formula	space group	case	theory	result
Zn₇MgSe₈	F-43m	Si_Mg, chemically ordered alloy	DD-RSH-CAM	nearest-neighbour Si–Se distance, charge state +2 2.30 Å; displacement of Si from the lattice site in charge state +2 0.01 Å; nearest-neighbour Si–Se distance, charge state 0 2.40 Å; displacement of Si from the lattice site in charge state 0 1.56 Å
ZnMgSe₂	P-4m2	Si_Zn, chemically ordered alloy	r²SCAN+rVV10	nearest-neighbour Si–Se distance, charge state +2 2.30 Å; displacement of Si from the lattice site in charge state +2 0.01 Å; nearest-neighbour Si–Se distance, charge state 0 2.40 Å; displacement of Si from the lattice site in charge state 0 1.59 Å
orthorhombic Sb₂Se₃	Pnma	Siᵢ	HSE06	nearest-neighbour Si–Se distance, charge state +4 2.22 Å; nearest-neighbour Si–Se distance, charge state +2 2.26 Å; nearest-neighbour Si–Se distance, charge state 0 2.28 Å